Relaxed structures from a DFT study of the reaction H2O(g) + H* → OH* + H2(g) (exchange with a surface group; the molecule's H atom bonds to the surface group's H atom, and the rest of the molecule stays on the surface) at a surface Al atom on H-covered AlN(0001)

They can include metastable forms and reference structures, such as a clean host or a free molecule. Learned potentials proposed many of the starting structures, and made any amorphous part.

A slab (Al48B3F9H20N48O), relaxed in r2SCAN+rVV10 with the first 45 atoms held:
129
Lattice="10.7519 0 0 -5.3759 9.3114 0 0 0 25" pbc="T T F"
F 3.006 1.156 6
F 8.248 2.026 6
F -0.502 3.026 6
F -2.37 4.259 6
F 2.872 5.129 6
F 4.874 6.13 6
F 3.006 7.363 6
F -2.504 8.233 6
F -0.502 9.234 6
B 3.584 0 6.457
B -1.792 3.104 6.457
B 3.584 6.208 6.457
H 8.96 0 6.987
H 0.896 1.552 6.987
H 6.272 1.552 6.987
H 3.584 3.104 6.987
H 0.896 4.656 6.987
H 6.272 4.656 6.987
H -1.792 6.208 6.987
H -4.48 7.76 6.987
H 0.896 7.76 6.987
N 3.584 0 7.997
N 8.96 0 7.997
N 0.896 1.552 7.997
N 6.272 1.552 7.997
N -1.792 3.104 7.997
N 3.584 3.104 7.997
N 0.896 4.656 7.997
N 6.272 4.656 7.997
N -1.792 6.208 7.997
N 3.584 6.208 7.997
N -4.48 7.76 7.997
N 0.896 7.76 7.997
Al 1.792 0 8.585
Al 7.168 0 8.585
Al -0.896 1.552 8.585
Al 4.48 1.552 8.585
Al 1.792 3.104 8.585
Al 7.168 3.104 8.585
Al -0.896 4.656 8.585
Al 4.48 4.656 8.585
Al -3.584 6.208 8.585
Al 1.792 6.208 8.585
Al -0.896 7.76 8.585
Al 4.48 7.76 8.585
N -0.895 1.548 10.474
N 4.484 1.558 10.467
N 1.793 3.104 10.459
N 7.163 3.104 10.474
N -0.895 4.661 10.475
N 4.482 4.653 10.475
N -3.583 6.207 10.461
N 1.788 6.209 10.477
N -0.892 7.753 10.466
N 4.482 7.762 10.475
N -3.591 9.31 10.466
N 1.792 9.31 10.46
Al 0.898 1.55 11.087
Al 6.271 1.551 11.089
Al -1.792 3.105 11.088
Al 3.585 3.102 11.09
Al 0.896 4.656 11.088
Al 6.272 4.657 11.09
Al -1.791 6.212 11.094
Al 3.585 6.208 11.092
Al -4.478 7.76 11.09
Al 0.891 7.761 11.094
Al -1.79 9.309 11.074
Al 3.583 9.31 11.089
N 6.273 1.547 12.961
N 0.899 1.553 12.958
N -1.793 3.106 13.002
N 3.582 3.098 12.963
N 0.898 4.653 12.96
N 6.27 4.659 12.966
N -1.793 6.215 12.969
N 3.586 6.208 13.01
N -4.475 7.758 12.963
N 0.889 7.765 12.968
N -1.79 9.309 12.958
N 3.582 9.308 12.963
Al 1.794 0.001 13.578
Al -0.88 1.528 13.569
Al 4.483 1.547 13.581
Al 1.792 3.101 13.602
Al 7.137 3.101 13.574
Al 4.491 4.625 13.579
Al -0.882 4.685 13.575
Al -3.583 6.209 13.611
Al 1.759 6.212 13.574
Al -0.898 7.763 13.607
Al 4.501 7.785 13.58
Al 1.79 9.31 13.612
N 1.79 0.005 15.442
N 4.487 1.547 15.449
N 7.173 0 15.468
N 9.858 1.543 15.462
N 1.793 3.103 15.46
N 7.157 3.11 15.47
N 4.475 4.638 15.485
N -0.886 4.667 15.471
N 1.777 6.208 15.463
N 7.164 6.205 15.469
N -0.902 7.768 15.49
N 4.492 7.766 15.485
Al -1.791 3.107 15.733
Al 3.577 6.208 15.737
Al 3.576 0.012 15.988
Al 6.273 1.535 16.147
Al 0.905 1.556 16.133
Al 3.57 3.074 16.124
Al -4.449 7.763 16.14
Al 8.938 0.003 16.174
Al 0.91 4.639 16.165
Al 6.282 4.675 16.174
Al -1.806 6.215 16.167
Al 0.897 7.778 16.17
H 0.902 1.533 17.723
H 6.242 1.562 17.731
H 3.568 2.897 17.727
H 0.941 4.638 17.748
H 0.94 7.743 17.75
H -4.331 7.85 17.732
H 8.979 0.019 17.755
O 3.462 0.248 17.847
H 6.241 4.674 17.756
H -1.809 6.196 17.75
H 3.548 1.205 18.09
H -2.726 9.212 18.259

A slab (Al48B3F9H20N48O), relaxed in r2SCAN+rVV10 with the first 45 atoms held:
129
Lattice="10.7519 0 0 -5.3759 9.3114 0 0 0 25" pbc="T T F"
F 3.006 1.156 6
F 8.248 2.026 6
F -0.502 3.026 6
F -2.37 4.259 6
F 2.872 5.129 6
F 4.874 6.13 6
F 3.006 7.363 6
F -2.504 8.233 6
F -0.502 9.234 6
B 3.584 0 6.457
B -1.792 3.104 6.457
B 3.584 6.208 6.457
H 8.96 0 6.987
H 0.896 1.552 6.987
H 6.272 1.552 6.987
H 3.584 3.104 6.987
H 0.896 4.656 6.987
H 6.272 4.656 6.987
H -1.792 6.208 6.987
H -4.48 7.76 6.987
H 0.896 7.76 6.987
N 3.584 0 7.997
N 8.96 0 7.997
N 0.896 1.552 7.997
N 6.272 1.552 7.997
N -1.792 3.104 7.997
N 3.584 3.104 7.997
N 0.896 4.656 7.997
N 6.272 4.656 7.997
N -1.792 6.208 7.997
N 3.584 6.208 7.997
N -4.48 7.76 7.997
N 0.896 7.76 7.997
Al 1.792 0 8.585
Al 7.168 0 8.585
Al -0.896 1.552 8.585
Al 4.48 1.552 8.585
Al 1.792 3.104 8.585
Al 7.168 3.104 8.585
Al -0.896 4.656 8.585
Al 4.48 4.656 8.585
Al -3.584 6.208 8.585
Al 1.792 6.208 8.585
Al -0.896 7.76 8.585
Al 4.48 7.76 8.585
N 1.789 0.001 10.475
N 7.167 -0.001 10.462
N -0.895 1.549 10.475
N 4.483 1.556 10.476
N 1.791 3.104 10.461
N 7.164 3.104 10.476
N 4.483 4.649 10.468
N -0.894 4.658 10.476
N -3.584 6.207 10.46
N 1.784 6.207 10.466
N -0.892 7.756 10.475
N 4.483 7.766 10.468
Al 3.585 0 11.09
Al 0.895 1.554 11.09
Al 6.273 1.552 11.092
Al -1.792 3.103 11.093
Al 3.585 3.105 11.091
Al 0.899 4.659 11.094
Al 6.269 4.656 11.091
Al -1.793 6.208 11.088
Al 3.582 6.207 11.075
Al 0.899 7.756 11.095
Al 6.27 7.759 11.088
Al 3.584 9.31 11.091
N 3.586 0 13.003
N 0.894 1.555 12.965
N 6.275 1.552 12.967
N 3.58 3.105 12.964
N 8.959 3.102 13.01
N 0.903 4.658 12.968
N 6.267 4.66 12.964
N -1.795 6.208 12.961
N 3.58 6.206 12.96
N 0.903 7.757 12.969
N 6.272 7.756 12.958
N 3.581 9.308 12.963
Al 9.867 1.521 13.582
Al 4.494 1.579 13.576
Al 1.792 3.106 13.613
Al 7.136 3.11 13.58
Al -0.877 4.682 13.574
Al 4.474 4.656 13.585
Al 1.795 6.207 13.605
Al 7.166 6.209 13.603
Al -0.877 7.734 13.576
Al 4.481 7.757 13.578
Al -3.613 9.31 13.57
Al 1.793 9.31 13.611
N 4.486 7.758 15.442
N 1.784 0.003 15.463
N 7.169 0.004 15.468
N 9.854 1.537 15.486
N 4.491 1.559 15.472
N 1.789 3.099 15.468
N 7.154 3.116 15.486
N -0.889 4.668 15.463
N 4.473 4.653 15.455
N -3.583 6.208 15.46
N 1.8 6.208 15.488
N -0.891 7.747 15.471
Al -1.789 3.109 15.737
Al -1.79 9.31 15.734
Al 3.595 6.209 15.988
Al 3.568 3.111 16.15
Al 6.255 4.685 16.131
Al 6.272 7.749 16.134
Al 3.572 9.283 16.138
Al 6.285 1.534 16.174
Al 0.908 1.569 16.175
Al 0.91 4.645 16.17
Al -1.813 6.204 16.165
Al 0.91 7.767 16.164
H 3.608 3.133 17.734
H 6.115 4.769 17.731
H -1.826 6.183 17.747
H 0.9 7.78 17.748
H 6.255 7.761 17.722
H 3.596 9.127 17.732
H 0.897 1.525 17.755
H 6.309 1.562 17.756
H 0.858 4.625 17.75
O 3.814 6.225 17.854
H 4.595 5.699 18.145
H 3.874 7.117 18.247

A slab (Al48B3F9H18N48O), relaxed in r2SCAN+rVV10 with the first 45 atoms held:
127
Lattice="10.7519 0 0 -5.3759 9.3114 0 0 0 25" pbc="T T F"
F 3.006 1.156 6
F 8.248 2.026 6
F -0.502 3.026 6
F -2.37 4.259 6
F 2.872 5.129 6
F 4.874 6.13 6
F 3.006 7.363 6
F -2.504 8.233 6
F -0.502 9.234 6
B 3.584 0 6.457
B -1.792 3.104 6.457
B 3.584 6.208 6.457
H 8.96 0 6.987
H 0.896 1.552 6.987
H 6.272 1.552 6.987
H 3.584 3.104 6.987
H 0.896 4.656 6.987
H 6.272 4.656 6.987
H -1.792 6.208 6.987
H -4.48 7.76 6.987
H 0.896 7.76 6.987
N 3.584 0 7.997
N 8.96 0 7.997
N 0.896 1.552 7.997
N 6.272 1.552 7.997
N -1.792 3.104 7.997
N 3.584 3.104 7.997
N 0.896 4.656 7.997
N 6.272 4.656 7.997
N -1.792 6.208 7.997
N 3.584 6.208 7.997
N -4.48 7.76 7.997
N 0.896 7.76 7.997
Al 1.792 0 8.585
Al 7.168 0 8.585
Al -0.896 1.552 8.585
Al 4.48 1.552 8.585
Al 1.792 3.104 8.585
Al 7.168 3.104 8.585
Al -0.896 4.656 8.585
Al 4.48 4.656 8.585
Al -3.584 6.208 8.585
Al 1.792 6.208 8.585
Al -0.896 7.76 8.585
Al 4.48 7.76 8.585
N 7.171 0 10.469
N 9.857 1.541 10.478
N 4.482 1.553 10.473
N 1.788 3.103 10.458
N 7.167 3.094 10.47
N -0.897 4.659 10.475
N 4.485 4.65 10.468
N -3.582 6.217 10.455
N 1.78 6.21 10.464
N -0.892 7.763 10.477
N 4.482 7.769 10.464
N -3.587 9.309 10.482
Al 3.585 0.004 11.101
Al 0.894 1.55 11.09
Al 6.268 1.548 11.099
Al -1.789 3.097 11.088
Al 3.582 3.1 11.078
Al 0.896 4.66 11.086
Al 6.286 4.657 11.065
Al -1.791 6.214 11.086
Al 3.579 6.217 11.065
Al 0.898 7.76 11.099
Al 6.26 7.759 11.101
Al 3.586 9.302 11.112
N 3.575 3.107 12.946
N 6.308 4.661 12.92
N 3.575 6.214 12.942
N 3.585 0.014 13.027
N 6.258 1.549 12.982
N 0.896 1.551 12.964
N -1.784 3.091 13
N 0.898 4.659 12.957
N -1.789 6.221 12.958
N 0.901 7.764 12.974
N 6.249 7.752 12.98
N 3.583 9.292 12.997
Al 4.509 4.667 13.484
Al 7.165 0 13.633
Al 9.873 1.513 13.589
Al 4.48 1.603 13.609
Al 1.785 3.109 13.587
Al 7.146 3.105 13.565
Al -0.885 4.682 13.558
Al -3.579 6.212 13.599
Al 1.793 6.208 13.595
Al -0.876 7.744 13.59
Al -3.622 9.302 13.581
Al 4.463 7.729 13.654
N 4.579 4.652 15.299
N -0.908 4.668 15.443
N 7.153 0.014 15.492
N -0.873 1.525 15.495
N 1.782 3.115 15.452
N 7.176 3.088 15.456
N -3.565 6.216 15.452
N 1.776 6.196 15.469
N -0.889 7.776 15.487
N -3.613 9.299 15.468
N 4.431 1.633 15.564
N 4.435 7.675 15.565
Al -1.779 3.094 15.733
Al 3.562 0.017 15.764
Al 3.548 3.297 16.046
Al 3.559 6.035 16.044
Al 0.872 4.653 16.14
Al 6.301 4.671 16.089
Al 0.928 1.563 16.163
Al 6.279 1.555 16.195
Al -1.81 6.215 16.166
Al 6.263 7.717 16.184
Al 0.918 7.763 16.167
Al 3.56 9.277 16.201
O 3.301 4.654 17.363
H 1.101 1.596 17.743
H 0.713 4.581 17.726
H 6.201 4.634 17.671
H -1.782 6.185 17.745
H 8.953 0.057 17.782
H 6.233 1.602 17.778
H 0.951 7.721 17.752
H -4.411 7.762 17.764
H 2.602 4.65 18.036
